- clean (100) surface of TiN, reaction [C2H5S]* + Ru(EtCp)2 → EtCp* + [C2H5S]Ru(EtCp) (Ru(EtCp)2 = bis(ethylcyclopentadienyl)ruthenium) at a full inhibitor layer of diethyl sulfide (bound by Et2S → C2H5S* + C2H5*; 2.2 per nm²), surface cell area 1.78 nm², p = 10 Pa: transition-state theory on optB88-vdW//r2SCAN+rVV10 (remark: not checked against measurements; an unconfirmed saddle; the product can fall back, so it assumes a further step that takes 1 s; the separated products may be too high; with estimated vibrations) log10(r_net / s⁻¹) per site at 150 °C, competing reactions neglected -18.6, log10(r_net / s⁻¹) per site at 250 °C, competing reactions neglected -17.7, log10(r_net / s⁻¹) per site at 350 °C, competing reactions neglected -16.0
- amorphous HfO2 surface bearing 6.7 OH groups per nm², reaction HfCl4 → HfCl3* + Cl* at a full inhibitor layer of 1,2,4-triazole (bound by triazole + OH* → C2H2N3* + H2O; 4.2 per nm²), surface cell area 1.19 nm², p = 10 Pa: transition-state theory on HSE06-D3(BJ)//r2SCAN+rVV10 (remark: not checked against measurements; one patch of a glass that a learned potential made; the product can fall back, so it assumes a further step that takes 1 s; with estimated vibrations) log10(r_net / s⁻¹) per site at 150 °C, competing reactions neglected -15.7, log10(r_net / s⁻¹) per site at 250 °C, competing reactions neglected -12.4, log10(r_net / s⁻¹) per site at 350 °C, competing reactions neglected -12.0
- amorphous SiO2 with 4.1 OH per nm², carrying the product of O-H* + Mo(MeCp)(CO)2(NO) → O-Mo(CO)2(NO)* + MeCpH, reaction Mo(CO)2(NO)* + H2 → MoH(CO)2(NO)* + H* (with that H on an atom that held the fragment), surface cell area 1.45 nm², p = 10 Pa: transition-state theory on HSE06-D3(BJ)//r2SCAN+rVV10 (remark: not checked against measurements; one patch of a glass that a learned potential made; the product can fall back, so it assumes a further step that takes 1 s; the slab has a lower form; with estimated vibrations) log10(r_net / s⁻¹) per site at 150 °C, competing reactions neglected -17.2, log10(r_net / s⁻¹) per site at 250 °C, competing reactions neglected -16.0, log10(r_net / s⁻¹) per site at 350 °C, competing reactions neglected -15.2, log10(r_net / s⁻¹) per site at 450 °C, competing reactions neglected -14.6
- bare Cu(111), reaction [C4H9S]* + Ru(chd)(CO)3 → [C4H9S]Ru(chd)(CO)2* + CO (Ru(chd)(CO)3 = tricarbonyl(1,3-cyclohexadiene)ruthenium) at a full inhibitor layer of butanethiol (bound by BuSH → C4H9S* + ½ H2; 6.1 per nm²), 1.48 nm² cell, gas at 10 Pa: transition-state theory on optB88-vdW//r2SCAN+rVV10 (remark: not checked against measurements; from a constrained structure, not a true saddle; the final products' energy is unknown; with estimated vibrations) log10(r_net / s⁻¹) per site at 150 °C, competing reactions neglected -82.8, log10(r_net / s⁻¹) per site at 250 °C, competing reactions neglected -67.3, log10(r_net / s⁻¹) per site at 350 °C, competing reactions neglected -56.7